First-principles data

| Crystal | Space group | Functional | Remark | Result |
|---|---|---|---|---|
| SrMgO4 | C2 | WC | - | hole effective mass (harmonic mean over directions) 1.808 m_0 |
| Zn2Ga3InO8 | R-3m | PBEsol | doubtful | hole effective mass (harmonic mean over directions) 1.885 m_0 |
| ordered CdS0.8Te0.2 | R3m | r2SCAN | doubtful: the gap is so narrow that the bands may be inverted | hole effective mass (harmonic mean over directions) 0.277 m_0 |
| La2LuScO6 | P-6m2 | PBEsol | - | hole effective mass (harmonic mean over directions) 1.622 m_0; G_Hill 38.15 GPa; polycrystalline Young's modulus (Hill) 102.8 GPa; C11 150.0 GPa; C12 98.90 GPa |
| CaTiSnO5 | C2/c | r2SCAN | - | hole effective mass (harmonic mean over directions) 1.928 m_0; largest normal-mode wavenumber at the simulation cell's Brillouin-zone center 831.0 1/cm |
| ordered Sc0.4Ga0.6N | Imm2 | r2SCAN+SOC | - | hole effective mass (harmonic mean over directions) 1.015 m_0 |
| Sr2HFCl2 | P-4m2 | AM05 | doubtful | hole effective mass (harmonic mean over directions) 2.416 m_0 |
| YScAu2O6 | P2/m | PBEsol | doubtful | hole effective mass (harmonic mean over directions) 0.948 m_0 |
| Mg3PCl3 | Pm-3m | LDA | doubtful | hole effective mass (harmonic mean over directions) 0.651 m_0 |
| Hg2SiSe4 | I-4 | PBEsol+D3(BJ) | - | hole effective mass (harmonic mean over directions) 0.761 m_0 |
| ScTlGeCl6 | P312 | r2SCAN | - | hole effective mass (harmonic mean over directions) 2.781 m_0 |
| Ag2SOH2 | Pmn2_1 | PBEsol | - | hole effective mass (harmonic mean over directions) 0.722 m_0 |